[PET-OMAD-S (machine-learned potential)] LaY2NC2 in P-3m1, under biaxial strain of +1% in the (0001) plane: volume per atom = 17 A^3/atom
[r2SCAN] BaCuSbSe3 in P21/m: average electron effective mass = 0.29 m0
[r2SCAN] SrLaAu2P2 in P-3m1, [11-20] axis strained by -3.6%, remaining dimensions unchanged (remark: without LO-TO splitting): highest optical phonon frequency at Γ = 277 cm-1
[PBEsol] Sr2BiBr2 in I4/mmm: ΔEf = -1.5 eV per atom
[r2SCAN] VAgZn2 in P4/mmm, on the lattice of VAgAl2: basal-plane ρe-ph at room temperature = 23.01 μΩ-cm, ρph(300 K) along c = 31.25 μΩ-cm, λe-ph = 0.445, mean free path of electrons at room temperature = 5.318 nm
[HSE06] Ta3Mg in P4/mmm: min. optical phonon freq. at Γ (imag. as negative) = 100.7 cm-1
[MS2] Ag2HfZn3 in P4/mmm: average DOS within approximately ±0.2 eV of the Fermi level = 0.409 states/eV per atom
[r2SCAN] 4H-zinc monosulfide in P63mc, -2.4% [11-20] uniaxial strain: strain energy Es = 3.543 meV per atom, stress along the uniaxial loading direction (positive for tension) = -2.430 GPa
[PBEsol] Hg3ZnTe4 in Amm2, at 1 GPa: min. optical phonon freq. at Γ (imag. as negative) = 12.88 cm-1
[r2SCAN+rVV10+SOC] Cs2HgGeSe4 in I-42m: volume per atom = 32 A^3/atom
[r2SCAN] CoMo3 in Immm, -0.5% [001] uniaxial strain: average DOS within approximately ±0.2 eV of the Fermi level = 0.750 states/eV per atom, mean magnitude of the group velocity on the Fermi surface = 4.560 10⁵ m/s, spin polarization near EF = 6.54 %, largest local spin magnetic moment μ_spin = 1.840 Bohr magnetons
[r2SCAN] cubic Mn2RuSn in F-43m, (111)-plane biaxial strain: -1.5%, cell clamped out of plane: min. optical phonon freq. at Γ (imag. as negative) = 153.7 cm-1
[r2SCAN] Mg2HgZnTe4 in Pmm2, +1.6% biaxial strain in the (100) plane (remark: doubtful): total (electronic + ionic) dielectric constant = 11
[PBEsol] BaGa6 in P4/mmm: min. optical phonon freq. at Γ (imag. as negative) = -30.55 cm-1
[PBEsol] Mg2EuAs2 in P-3m1, -1% biaxial strain in the (0001) plane: min. optical phonon freq. at Γ (imag. as negative) = 105.7 cm-1
[N12] In3PAs2 in Pmm2: ΔEf = -0.2 eV per atom